Crystal	Symmetry	Case	Theory	Electron affinity [eV]
BaSrPt	P3m1	(11-20) surface, 4.4 Å film	rev-vdW-DF2	2.44